At the HSE06 on r²SCAN+rVV10 geometries level, γ-polytype InSe (R3m) where Cl occupies 6.25% of the Se sites, dopant density 1.1 × 10²¹ cm⁻³ (bulk layered structure, periodic neutral dopants, site beside 3 In in the upper half of the layer (along z), host r2SCAN+rVV10 lattice, SOC off) (remark: not checked against measurements; unreliable, as the coarse k-mesh may polarize the carriers falsely) shows a spin splitting of the valence band edge (minority minus majority) of 0.024 eV.